Simulation summary

| compound | case | method | remark | result |
|---|---|---|---|---|
| gas-phase reaction ReO3Et → ReO3H + C2H4 | - | ωB97M(2)//PBE0-D3(BJ) | not checked against measurements | ΔH(298 K) of reaction 140.9 kJ mol⁻¹ |
| the gas-phase oxidative addition Ir(CH2CHCH2)(CO)3 + NH3 → IrH(CH2CHCH2)(NH2)(CO)3 | - | PBE0-D3(BJ)//ωB97X-D3(BJ) | the same calculation in ωB97M-V missed its lab check on transition metals' reaction enthalpies | molar reaction enthalpy Δ$_{r}$H at T = 298 K 100.5 kJ mol⁻¹ |
| protonolysis reaction MoCl$_{4}$(g) + HCOOH(g) → Mo(HCOO)Cl$_{3}$(g) + HCl(g) | - | CCSD(T)//ωB97X-D3(BJ) | the same calculation in ωB97M-V missed its lab check on transition metals' reaction enthalpies | molar reaction enthalpy Δ$_{r}$H at T = 298 K 4.8 kJ mol⁻¹ |
| gas-phase reaction SiCl3(NiPr2) → SiHCl3 + iPrN=CMe2 | - | ωB97M-V//PBE0-D3(BJ) | not checked against measurements | ΔH(298 K) of reaction 142.0 kJ mol⁻¹; G(products) − G(reactants) at 298 K and 1 bar 84 kJ mol⁻¹; G(products) − G(reactants) at 500 K and 1 bar 43 kJ mol⁻¹; G(products) − G(reactants) at 700 K and 1 bar 3 kJ mol⁻¹ |
| gas-phase reaction Hf(NHMe)(OMe)3 → HfH(OMe)3 + HN=CH2 | - | PBE0-D3(BJ) | not checked against measurements | ΔH(298 K) of reaction 205.2 kJ mol⁻¹; ΔrS(298 K, 1 bar) 145 J/(mol K) |
| homogeneous gas reaction in which HfCl$_{4}$ and Al(C$_{2}$H$_{5}$)$_{3}$ swap ligands to yield Hf(C$_{2}$H$_{5}$)Cl$_{3}$ and Al(C$_{2}$H$_{5}$)$_{2}$Cl | - | PW6B95-D3(BJ)//ωB97X-D3(BJ) | not checked against measurements | molar reaction enthalpy Δ$_{r}$H at T = 298 K 7.3 kJ mol⁻¹ |
| gas-phase reaction Ru(dmpd)2 → Ru(CH3C(CH2)CHC(CH2)CH2) + Hdmpd | Hdmpd: 2,4-dimethyl-1,3-pentadiene, dmpd: 2,4-dimethylpentadienyl | r2SCAN+rVV10//PBE0-D3(BJ) | not checked against measurements | enthalpy change for the reaction at 298 K 413.7 kJ mol⁻¹ |
| homogeneous gas reaction in which RhF$_{6}$ and BH$_{3}$ swap ligands to yield RhHF$_{5}$ and BH$_{2}$F | - | PBE0-D3(BJ)//ωB97X-D3(BJ) | not checked against measurements; a species has a lower, rearranged form | molar reaction enthalpy Δ$_{r}$H at T = 298 K -205.4 kJ mol⁻¹ |
| gas-phase ligand exchange RhCp(CO)2 + AlH3 → RhH(CO)2 + AlH2Cp | - | r2SCAN-D4//ωB97X-D3(BJ) | not checked against measurements | molar reaction enthalpy Δ$_{r}$H at T = 298 K 96.6 kJ mol⁻¹ |
| InF3 + Al(CH3)2Cl → InClF2 + Al(CH3)2F (gas-phase ligand exchange) | - | PBE0-D3(BJ)//ωB97X-D3(BJ) | not checked against measurements | molar reaction enthalpy Δ$_{r}$H at T = 298 K -82.7 kJ mol⁻¹ |
| the gas-phase reaction Al(CH3)Br2 → AlBr2 + CH3 | - | ωB97M-V//PBE0-D3(BJ) | not checked against measurements | enthalpy change for the reaction at 298 K 350.7 kJ mol⁻¹ |
| the gas-phase reaction HfCpCl3 + Si(NH2)(OSiH3)3 → Hf(NHSi(OSiH3)3)Cl3 + CpH | second reactant: a molecular model of an amino group on oxide; surface modeled: silicon oxynitride | r2SCAN-D4//ωB97X-D3(BJ) | not checked against measurements; the new group bends back onto the metal, which a surface may not allow | molar reaction enthalpy Δ$_{r}$H at T = 298 K 44.9 kJ mol⁻¹ |